crystal	system	functional	remark	result
slab model of the orthorhombic Pca21 Hf0.5Zr0.5O2 (001) surface (free-standing, 6 cation layers)	polar axis c, Hf and Zr in alternate planes, with 1 × (O replaced by N on the positive face and H⁺ added on the negative face) per 26 Å² cell	LDA on r²SCAN+rVV10 geometries	not checked against measurements	surface energy (mean of both faces, relative to the crystal and free NH3 and H2O at 0 K) 2.52 J/m^2; formation energy relative to bulk monoclinic P21/c and gas-phase NH3 and H2O at 0 K 735.9 meV per cation; polymorph energy of the bulk from which the slab was cut, measured from the monoclinic (P21/c) bulk 43.9 meV per cation
slab model of the orthorhombic Pca21 HfO2 (011) surface (free-standing, 12 cation layers)	polar axis c, with 1 × (OH⁻ added on the positive face and H⁺ added on the negative face) per 37 Å² cell	one-shot HSE06 on r²SCAN+rVV10 orbitals and geometries	not checked against measurements	surface energy (mean of both faces, relative to the crystal and free H2O at 0 K) 1.14 J/m^2; energy with respect to the bulk monoclinic (P21/c) phase and isolated H2O at 0 K 291.6 meV per cation; polymorph energy of the bulk from which the slab was cut, measured from the monoclinic (P21/c) bulk 71.9 meV per cation; adsorption energy ΔE_ads of H2O on the bare slab, normalized per pair of surface charges added (negative if stabilizing) -3.794 eV
a free-standing (110) film of 6 cation layers cut from tetragonal (P42/nmc) ZrO2	indexed on a 3.6 × 3.6 × 5.2 Å cell, with 3 H2O taken up on each face per 26 Å² cell	r²SCAN+rVV10	this method missed its lab check	surface energy (mean of both faces, relative to the crystal and free H2O at 0 K) -0.61 J/m^2; binding energy per adsorbed H2O relative to the pristine film (negative for favorable binding) -1.510 eV